Calculated properties

With DFT (r2SCAN), we obtain for In3B5As8 in Pm a calculated band gap of 0.00 eV.